{"compound": "β-Si3N4(0001) surface with 6.0 OH/nm² and 6.0 NH/nm²", "system": "ordered monolayer of the aminosilane C16H21NSi (O-H* + R-SiMe2(NMe2) → O-SiMe2R* + HNMe2, R = biphenyl-4-yl), 2 molecules per nm², 1 per cell", "method": "r2SCAN+rVV10 on rev-vdW-DF2 geometries", "remark": "not checked against measurements", "ΔE_rxn per molecule (vs uncoated surface + gas, negative if favourable) [eV]": -1.40}
{"compound": "ZrO2 in the polar orthorhombic Pca2_1 structure with La replacing 6.25% of the cations and O vacancies on 1.56% (compensating) and 1.56% (uncompensated) of the O sites", "system": "stress-free, one quasi-random Zr30La2O62 cell", "method": "r2SCAN+rVV10", "remark": "not checked against measurements", "a [Å]": 5.294, "cell length b [Å]": 5.080, "lattice constant c [Å]": 5.123}
{"compound": "anti-ReO3 Cu3N", "method": "rev-vdW-DF2", "ω_max (no LO–TO splitting) [cm⁻¹]": 641, "ZPE [eV per atom]": 0.047, "vibrational contribution to the molar entropy at 298 K, per mole of formula units [J/(mol K)]": 123.9}
{"compound": "amorphous InGaZnO4 (cooled at 3 K/ps)", "system": "Zn atom (bonded to 4 O at 1.90 to 2.07 Å), defect-free, quenched sample 4", "method": "r2SCAN meta-GGA", "remark": "such values missed their lab check; a learned potential made the glass", "nuclear quadrupole coupling constant C_Q of ⁶⁷Zn [MHz]": -21.9, "quadrupolar asymmetry parameter ηQ": 0.25}